HgS₄SbTl₂ in C2 | r2SCAN+rVV10 | volume 25 Å³/atom
BeCrCs₂S₄ in Fddd | r2SCAN+rVV10 | volume 28 Å³/atom
Fe₂K₃NaO₈ in P-3m1 | r2SCAN+U | volume 15 Å³/atom
CoFeNi₂ in I4/mmm | DFT (r2SCAN) | volume 11 Å³/atom
CoGeO₆Ru in P-31c | r2SCAN+U | volume 10 Å³/atom
Cl₅Cu₂Rb₂ in Ima2 | r2SCAN+rVV10 | volume 26 Å³/atom
F₇O₅V₄ in P1 | r2SCAN+U | volume 12 Å³/atom
Br₆CaHg₂ in C2/c | r2SCAN+rVV10 | volume 32 Å³/atom
Tl2MnCl6 in Fm-3m | r2SCAN+U+rVV10 | volume 25 Å³/atom
BiRh₂Sb in P2₁/c | DFT (r2SCAN) | volume 20 Å³/atom
Pb₂S₆TbU in R3 | r2SCAN+rVV10 | volume 27 Å³/atom
Cu₂S₂SeTe in Cmc2₁ | DFT (r2SCAN) | volume 22 Å³/atom
Ni2InS3 in Pc | DFT (r2SCAN) | volume 19 Å³/atom
CsF₆TiV in Imma | r2SCAN+U | volume 16 Å³/atom
BaPdRhO6 in P312 | DFT (r2SCAN) | volume 15 Å³/atom
C₂Mn₁₇Sc₂ in C2/m | DFT (r2SCAN) | volume 14 Å³/atom